{"formula": "RuCpEt(CO)2 adsorbed on bare Co(0001)", "case": "coverage 0.68 per nm², intact", "xc": "r2SCAN+rVV10", "remark": "the program warned about an electronic state", "shortest bond from adsorbate Ru to surface Co [Å]": 2.79, "shortest bond from adsorbate C to surface Co [Å]": 1.84, "shortest bond from adsorbate O to surface Co [Å]": 2.08, "maximum change in Ru–C bond length upon adsorption [Å]": 0.132, "maximum change in C–O bond length upon adsorption [Å]": 0.098, "largest Δr(C–C) upon adsorption [Å]": 0.014}